First-principles data

(110)-oriented intermetallic MgScAu2 surface [No. 225], thickness t = 7.0 Å / GGA-PBEsol / vacuum work function 3.82 eV
(110)-oriented intermetallic RuRh2NiAl4 surface [No. 99], thickness t = 8.4 Å / r²SCAN / vacuum work function 4.84 eV
(010)-oriented intermetallic VCr surface [No. 65], thickness t = 8.3 Å / r²SCAN / vacuum work function 4.97 eV
tantalum iron germanide TaFeGe [No. 62], (010) face, thickness t = 5.7 Å / TM / vacuum work function 4.51 eV